[r²SCAN] Hf3Sn2O8 (space group Pc): incompressibility = 55 GPa
[r²SCAN] Lu2Si4CN6 (001) (space group #14): surface formation energy = 2.3 J/m2
[r²SCAN] BeAlCrO4 (space group P4122), (001) surface (remark: may be polar): surface formation energy = 2.1 J/m2
[r²SCAN] NiV2O6 (nickel metavanadate) (space group #12): elastic shear modulus = 29 GPa, elastic modulus = 70 GPa